When HfSSe on Mo0.25W0.75Te2 is calculated with r²SCAN+rVV10 with HSE06 band edges (remark: unreliable, as it has next to no gap), the barrier height for electrons going from Mo0.25W0.75Te2 to HfSSe is -1.08 eV.